Calculated properties

Compound	Symmetry	System	Method	Remark	Mean Fermi velocity [×10⁵ m/s]
ZrRhGa	P-62m	r2SCAN structure	LAK	-	4.02
Zr5Sn3S	P6_3/mcm	relaxed using the r2SCAN functional	DFT-PBEsol	-	3.65
Ta2N (ditantalum nitride)	P-3m1	relaxed using the r2SCAN functional	DFT-PBEsol	-	7.61
Zr2TlC	P63/mmc	r2SCAN structure	hybrid DFT (HSE06)	-	7.79
Y5Si3	P63/mcm	r2SCAN structure	r2SCAN+SOC	-	2.46
HfBi2	Pnnm	r2SCAN-relaxed structure, c < a < b	DFT (r2SCAN)	without dispersion, so weakly bound layers or chains may lie too far apart	3.98
SrNi2Ge2	I4/mmm	r2SCAN structure	LAK	-	5.72
CaPtIn2	Cmcm	structure optimized with r2SCAN, axes chosen so that b > c > a	hybrid DFT (HSE06)	-	8.71
Mn5Si3-type Zr5Si3	P63/mcm	r2SCAN structure	DFT-PBEsol	-	3.86
CaPdAl	Pbcm	r2SCAN-relaxed structure, c < a < b	DFT (r2SCAN)	-	6.14
Hf3Ni2Si3	Cmcm	crystal structure from r²SCAN, cell edges a, b, c in order of increasing length	LAK	-	4.25
vulcanite copper monotelluride	Pmmn	crystal structure from r²SCAN, cell edges a, b, c in order of increasing length	hybrid DFT (HSE06)	without dispersion, so weakly bound layers or chains may lie too far apart; the lattice has imaginary phonons at 295 K in one or more functionals	11.1
BaCu2Sb2	P4/nmm	r2SCAN structure	hybrid DFT (HSE06)	-	9.87
Nb3Al2N	P4132	r2SCAN structure	DFT (r2SCAN)	-	2.66
ZrNiGa	P-62m	relaxed using the r2SCAN functional	r2SCAN+SOC	-	4.24
ZrOsGe	P-62m	relaxed using the r2SCAN functional	DFT (r2SCAN)	-	5.30
LaAuIn	P-62m	relaxed using the r2SCAN functional	DFT (r2SCAN)	-	4.32
Y3Pd2	R-3	relaxed using the r2SCAN functional	hybrid DFT (HSE06)	a lower, magnetic state may exist	2.29
TaPd2	Immm	crystal structure from r²SCAN, cell edges a, b, c in order of increasing length	LAK	-	6.06
hcp Sr	P63/mmc	r2SCAN structure	hybrid DFT (HSE06)	-	5.79
CaRh2Si2	I4/mmm	relaxed using the r2SCAN functional	LAK	-	7.26
ScCd3	P6_3/mmc	relaxed using the r2SCAN functional	DFT-PBEsol	-	5.50
Pt3Bi2S2	I2_13	relaxed using the r2SCAN functional	DFT (r2SCAN)	-	6.67
YCu4Al8	I4/mmm	relaxed using the r2SCAN functional	r2SCAN+SOC	-	7.12
Cu3AsS4	P-43m	relaxed using the r2SCAN functional	hybrid DFT (HSE06)	-	3.80
TaIrSi	Pnma	r²SCAN meta-GGA geometry, axes labelled c, a, b from longest to shortest	r2SCAN+SOC	-	3.13
TlMo6Se8	R-3	r2SCAN structure	DFT (r2SCAN)	-	1.64
ScRuSi	P-62m	relaxed using the r2SCAN functional	DFT-PBEsol	-	3.70
Li2AuBi	F-43m	r2SCAN structure	LAK	the lattice has imaginary phonons at 295 K in one or more functionals	9.76
β-MgPd3	Pm-3m	r2SCAN structure	hybrid DFT (HSE06)	-	7.93
HfBeSi	P63/mmc	r2SCAN structure	hybrid DFT (HSE06)	-	7.29
Pt2Ga3	P-3m1	relaxed using the r2SCAN functional	DFT-PBEsol	-	9.16